Simulation summary

At the PET-OMat-S (machine-learned potential) level, HfZr3Pb2As2 (P-6m2) shows a bulk modulus of 92 GPa.
According to MACE-MPA-0 (machine-learned potential), Mo2NiCo (P4/mmm) has a bulk modulus of 248 GPa.
According to PET-OMat-S (machine-learned potential), CsRbOsCl4Br2 (I-4m2) has a bulk modulus of 9 GPa.
At the GGA-PBEsol level, Cu2Al (I4/mmm) shows a bulk modulus of 146 GPa.
At the PET-OMat-S (machine-learned potential) level, Nb7Ni (Im-3m) shows a bulk modulus of 176 GPa.
At the PET-OMat-S (machine-learned potential) level, TaPd8 (I4/mmm) shows a bulk modulus of 174 GPa.
At the PET-OMat-S (machine-learned potential) level, Cr5Al (C2/m) shows a bulk modulus of 155 GPa.
At the GGA-PBEsol level, Co2Al3 (I4/mmm) shows a bulk modulus of 160 GPa.